Computed values

Within DFT (PBE), fluorite-type nickel disilicide (remark: doubtful) is found to have a D(E) averaged from about 0.4 eV below to about 0.4 eV above E_F of 0.267 states/eV per atom.
Within DFT (PBE), a neutral v_Zr center in ordered Zr0.25Ti0.75O2 (Cm, monoclinic) (48-atom simulation cell, with respect to the elemental phases) is found to have an energy of formation of 13.73 eV.
the Na2PtC2 (11-20) surface (P-3m1, trigonal) (9.1 Å thick layer) was studied in DFT (r2SCAN), where its nearest-neighbor distance averaged over all atoms equals 1.900 Å, its distance between the top and bottom atomic planes of the slab equals 6.516 Å and its smallest interatomic separation equals 1.268 Å.
Within PBEsol+D3(BJ), a (001)-oriented surface of strontianite (strontium carbonate) (Pnma, orthorhombic) (12.6 Å thick layer) is found to have an ionization potential (IP) of 4.08 eV.
Within PET-OMat-S+D3(BJ) (machine-learned potential), InGaSeS (P3m1, trigonal) is found to have a ΔE_mix vs. P-6m2 In2SeS and P-6m2 Ga2SeS of 28.66 meV/atom.
the ordered Ge0.5Si0.5O2 (010) surface (Cmmm, orthorhombic) (12.3 Å thick layer) was studied in MS2 (remark: doubtful: it includes the strain energy of another functional's geometry), where its γ_surf equals 1.16 J/m².
Within DFT (PBEsol), MgNi2O4 (I41/a, tetragonal) is found to have an a-axis lattice constant of 5.841 Å, a c lattice constant of 8.072 Å, a theoretical density of 4.962 g/cm³, a nearest-neighbor distance averaged over all atoms of 1.886 Å and an average distance d_avg from Mg to the 4 nearest atoms of 1.971 Å.
A Sn_Tl center in Li5TlIn (R3m, rhombohedral) (1 out of 4) was studied in DFT (r2SCAN), where its D(E) averaged from about 0.4 eV below to about 0.4 eV above E_F equals 0.285 states/eV per atom.
SnGe2Si9 (Cm, monoclinic) was studied in DFT (r2SCAN), where its CBM effective mass equals 0.27 m_0.
the ordered Si1.5Ge0.5C (100) surface (I-4m2, tetragonal) (4.9 Å thick layer) was studied in DFT (r2SCAN) (remark: doubtful: it includes the strain energy of another functional's geometry), where its γ_surf equals 1.57 J/m².
Within DFT (LDA), the zinc monoxide (110) surface (F-43m, cubic) (6.4 Å thick layer) is found to have a CBM depth below vacuum of 4.93 eV. Experimentally, ZnO (P63mc) has an electron affinity of 4.2 eV (approximate value).
Within DFT (PBE), a neutral O_i center in hafnium(III) nitride (P63/mmc, hexagonal) (Hf-rich environment, 36 atoms per supercell) (remark: doubtful: it includes the strain energy of another functional's geometry) is found to have an energy of formation of -0.32 eV.
Within DFT (PBEsol), a neutral v_Sn center in LiLaSnP2 (Pmmm, orthorhombic) (periodic cell with 30 atoms) is found to have a D(E) averaged from about 0.4 eV below to about 0.4 eV above E_F of 0.317 states/eV per atom.
YScInN3 (P2/m, monoclinic) was studied in WC, where its calculated VBM–CBM gap equals 1.05 eV.
wurtzite zinc monosulfide (P63mc, hexagonal) was studied in DFT (PBE), where its a-axis lattice constant equals 3.846 Å, its c lattice constant equals 6.307 Å, its theoretical density equals 4.005 g/cm³, its nearest-neighbor distance averaged over all atoms equals 2.357 Å and its average distance d_avg from Zn to the 4 nearest atoms equals 2.359 Å. In experiments on it, a = 3.823, c = 6.261 Å (hexagonal, 299 K) and the density is 4.09 g/cm³ (wurtzite 2H, X-ray density).
A Mo_Ti center in C54 titanium disilicide (1 out of 12) was studied in DFT (PBE), where its D(E) averaged from about 0.4 eV below to about 0.4 eV above E_F equals 0.335 states/eV per atom.